(001)-oriented cotunnite lead chloride surface, 14.9 Å film / DFT-LDA (remark: doubtful: it includes the strain energy of another functional's geometry) / surface formation energy 0.45 J m-2
(110)-oriented ordered Hf0.2Zr0.8C surface (space group I4/mmm), 9.3 Å film / HISS (remark: doubtful: it includes the strain energy of another functional's geometry) / surface formation energy 1.84 J m-2
(110)-oriented In5AgMg4 surface (space group P4/mmm), 4.5 Å film / PET-MAD-S 1.6 (machine-learned potential) / surface formation energy 0.64 J m-2
(100)-oriented ordered Ca3Ga0.5Al0.5 surface (space group I4/mmm), 13.1 Å film / vdW-DF-cx (remark: doubtful: it includes the strain energy of another functional's geometry) / surface formation energy 0.79 J m-2
(11-20)-oriented CoRu4Mo surface (space group P-6m2), 8.1 Å film / r2SCAN+rVV10 (remark: doubtful: it includes the strain energy of another functional's geometry) / surface formation energy 3.31 J m-2
(101)-oriented NiHfY surface (space group P4/nmm), 14.6 Å film / r2SCAN+rVV10 (remark: doubtful: it includes the strain energy of another functional's geometry) / surface formation energy 1.87 J m-2
(110)-oriented BiAsSe surface (space group Pnma), 5.2 Å film / r2SCAN meta-GGA / surface formation energy 0.27 J m-2
SrPtCuAl5 (space group Imm2), (010) surface, 18.2 Å film / BEEF-vdW (remark: doubtful: it includes the strain energy of another functional's geometry) / surface formation energy 1.22 J m-2
CrRh2 (space group I4/mmm), (001) surface, 11.0 Å film / PET-OMat-S (machine-learned potential) / surface formation energy 2.11 J m-2
Mg2Y3Au2AgIn (space group Amm2), (110) surface, 7.7 Å film / optPBE-vdW (remark: doubtful: it includes the strain energy of another functional's geometry) / surface formation energy 1.21 J m-2
NbPtGe (space group P21/m), (010) surface, 3.9 Å film / r2SCAN meta-GGA / surface formation energy 1.72 J m-2
(11-20)-oriented Cu3Pt surface (space group R-3m), 4.0 Å film / MEAM (force field) / surface formation energy 1.61 J m-2
(110)-oriented ZnAuPd2 surface (space group Fm-3m), 11.0 Å film / r2SCAN meta-GGA / surface formation energy 1.26 J m-2
(0001)-oriented hexagonal potassium bismuthide surface (space group P6_3/mmc), 10.9 Å film / r2SCAN meta-GGA / surface formation energy 0.20 J m-2
(11-20)-oriented AlLuMgO4 surface (space group R3m), 5.0 Å film / DFT (PBEsol) / surface formation energy 1.35 J m-2
(100)-oriented PtZnCaGe2 surface (space group I-4m2), 6.2 Å film / r2SCAN+SOC / surface formation energy 1.04 J m-2
(110)-oriented AlRh2Ta surface (space group P4/mmm), 4.1 Å film / DFT-LDA (remark: doubtful: it includes the strain energy of another functional's geometry) / surface formation energy 2.83 J m-2
mercury selenide (HgSe) (space group Pmn2_1), (100) slab, 7.9 Å film / sX-LDA (remark: doubtful: it includes the strain energy of another functional's geometry) / surface formation energy 0.06 J m-2
Ca3Al2O6 (space group I4/mmm), (101) surface, 3.6 Å film / HISS (remark: doubtful: it includes the strain energy of another functional's geometry) / surface formation energy 1.06 J m-2
(001)-oriented Zn5FeSc6 surface (space group Immm), 20.6 Å film / r2SCAN meta-GGA / surface formation energy 1.40 J m-2
Ag2CuIn4 (space group C2/m), (110) surface, 8.1 Å film / HSE12s (remark: doubtful: it includes the strain energy of another functional's geometry) / surface formation energy 0.72 J m-2
(10-10)-oriented C14 Zn2Ti surface (space group P6_3/mmc), 13.0 Å film / HSE06 hybrid DFT (remark: doubtful: it includes the strain energy of another functional's geometry) / surface formation energy 1.63 J m-2
(101)-oriented Au3V surface (space group P4/nmm), 9.1 Å film / r2SCAN meta-GGA / surface formation energy 1.22 J m-2
(110)-oriented Al3CoRh2 surface (space group P4/mmm), 8.3 Å film / LDA (VWN) (remark: doubtful: it includes the strain energy of another functional's geometry) / surface formation energy 2.31 J m-2